First-principles data

Task: estimate the r2SCAN meta-GGA result for ScRu5Ga4 [P4/mmm, tetragonal].
Answer: states at the Fermi level 0.90 per eV per atom

Task: estimate the r2SCAN meta-GGA result for Sr2Ni3CuSn4 [P-4m2, tetragonal].
Answer: states at the Fermi level 0.49 per eV per atom

Task: estimate the r2SCAN meta-GGA result for Fe6Ga2C [P4/mmm, tetragonal].
Answer: states at the Fermi level 0.50 per eV per atom

Q: What does r2SCAN meta-GGA give for Sr2Pd4In3 [Cmce, orthorhombic]?
A: The states at the Fermi level is 0.43 per eV per atom.

Task: estimate the r2SCAN meta-GGA result for SrGe3 [I4/mmm, tetragonal].
Answer: states at the Fermi level 0.38 per eV per atom

Task: estimate the r2SCAN meta-GGA result for ZnGa3ON3 [P1, triclinic].
Answer: states at the Fermi level 0.005 per eV per atom

Task: estimate the r2SCAN meta-GGA result for Nd5Ge3C [P6_3/mcm, hexagonal].
Answer: states at the Fermi level 0.93 per eV per atom

Q: What does r2SCAN meta-GGA give for ScZr2AlC [P4/mmm, tetragonal]?
A: The states at the Fermi level is 0.43 per eV per atom.

Q: What does r2SCAN meta-GGA give for Hf3RuN [Cmcm, orthorhombic]?
A: The states at the Fermi level is 0.81 per eV per atom.

Task: estimate the r2SCAN meta-GGA result for Ba4Au9Al13 [P-6m2, hexagonal].
Answer: states at the Fermi level 0.39 per eV per atom

Q: What does r2SCAN meta-GGA give for Y4Rh2Ag [R-3m, rhombohedral]?
A: The states at the Fermi level is 0.67 per eV per atom.

Q: What does r2SCAN meta-GGA give for VCrRhPt [I-4m2, tetragonal]?
A: The states at the Fermi level is 0.77 per eV per atom.